Computed values

r²SCAN run on monoclinic TaHoEu2O6 (P2_1/c), (10-1) surface plane finished: surface energy σ = 1.3 J/m²
GGA-PBEsol run on tetragonal AlIr3Si3 (P4_1), (113) surface plane finished: surface energy σ = 2.1 J/m²
r2SCAN+rVV10 run on orthorhombic Ge2SiSe4Br4 (P222_1), (021) surface plane finished: surface energy σ = 0.1 J/m²
r²SCAN run on orthorhombic SnIr4Sb3 (Pmmn), (112) surface plane finished: surface energy σ = 1.1 J/m²
r²SCAN run on Sc2Mo3O12 (R-3c), (01-12) surface finished: surface energy σ = 0.4 J/m²
r²SCAN run on ScTiW2 (Fm-3m), (111) surface (remark: perhaps lowered by a distortion) finished: surface energy σ = 1.6 J/m²
r²SCAN run on cubic MgLi6O4 (Fd-3m), (111) surface plane (remark: may be polar) finished: surface energy σ = 1.0 J/m²
r²SCAN run on orthorhombic FeTbB4 (Pbam), (211) surface plane finished: surface energy σ = 2.2 J/m²